Simulation summary

formula; symmetry; case; theory; remark; result
rhombohedral germanium telluride; -; +1% uniaxial strain along [11-20]; HSE06; -; computed smallest direct gap 1.068 eV
ZrNi2B2 (zirconium nickel boride); I4/mmm; -; PBEsol+DMFT; -; "largest lasting moment of a d shell in the paramagnet 0.089 μB; largest instantaneous moment of a d shell 1.076 μB; mass enhancement of the quasiparticles 1.200"
BaCu2HfS4 (barium copper hafnium sulfide); I222; -1.2% uniaxial strain along [100]; PBEsol; -; volume 23 Å³/atom
Pb4Mg3Se2Te5; R3m; -; HSE06; -; volume 38 Å³/atom
TaP; R3m; -; HSE06; -; volume 16 Å³/atom
Al5N2Sb3; Imm2; -; HSE06; doubtful: it includes the strain energy of another functional's geometry; energy of formation -0.4 eV/atom
CoSn2; I4/mcm; +1.5% uniaxial strain along [110]; HSE06; -; lowest optical phonon at the zone centre (negative if imaginary) 99.58 cm⁻¹
KRbZnSe2; Ima2; -; PBEsol; -; volume 30 Å³/atom